| compound | space group | system | functional | remark | incompressibility [GPa] |
|---|---|---|---|---|---|
| MoN₂Nb | Pmma, no. 51 | - | MACE-MPA-0 (machine-learned potential) | - | 377 |
| AlCuIrZr | P4̄3m, no. 215 | - | PET-OMat-S (machine-learned potential) | - | 148 |
| ordered AlGaS₂.₅Se₀.₅ | C2, no. 5 | - | GGA-PBEsol | - | 94 |
| Bi₃Sc₄Se | Pm3̄m, no. 221 | Immm order with 50% unlike pairs | GGA-PBEsol | - | 69 |
| LaRhSi2 | Cmcm | - | MACE-MPA-0 (machine-learned potential) | - | 99 |
| AlCr₂O₆Sc | R3, no. 146 | - | LDA+U | - | 237 |
| AlAsBi₃Ga₃ | Pmm2, no. 25 | on the lattice of Ga3AlPBi3 | MACE-MPA-0 (machine-learned potential) | - | 52 |
| BaCa₂Cd | Cmcm, no. 63 | - | GGA-PBEsol | - | 19 |
| tantalum disulfide | R3m, no. 160 | at 6 GPa | BEEF-vdW | - | 85 |
| Ti2ScN | R-3m | - | HSE | - | 131 |
| lithium orthoniobate | I4̄2m, no. 121 | - | MACE-MPA-0+D3(BJ) (machine-learned potential) | - | 67 |
| Sc8Si | I4/mmm | on the lattice of Hf8Si | GGA-PBEsol | - | 80 |
| AgAlIBr3 | P1 | - | PET-MAD-S 1.6 (machine-learned potential) | - | 8 |
| TaSi4C5 | P3m1 | - | GFN1-xTB (tight binding) | doubtful: the cell is unstable against strain in DFT | 184 |
| Ca₂Cl₂HgO₂ | C2/m, no. 12 | - | MACE-MPA-0+D3(BJ) (machine-learned potential) | - | 51 |
| Ni₃Sc₂ | Cmce, no. 64 | - | HSE | - | 125 |
| Co₂CuW | I4/mmm, no. 139 | - | GGA-PBEsol | - | 279 |
| CI₂La₂ | P3̄m1, no. 164 | - | r²SCAN+D3(BJ) | - | 31 |
| H₆PdRb₂ | Fm3̄m, no. 225 | - | SOGGA | - | 15 |
| V4GaSi | P4/mmm | - | PET-MAD-S 1.6 (machine-learned potential) | - | 167 |
| ordered SrCd₀.₅Zn₀.₅OSe | P3m1, no. 156 | on the lattice of Sr2CdZnO2S2 | r²SCAN | - | 83 |
| GeNiZr | P4/nmm, no. 129 | - | MACE-MPA-0 (machine-learned potential) | - | 147 |
| Ru3CoNiAl5 | P4mm | - | GGA-PBEsol | - | 201 |
| Al₆Ga₂Mn | P6̄2m, no. 189 | - | r²SCAN | - | 95 |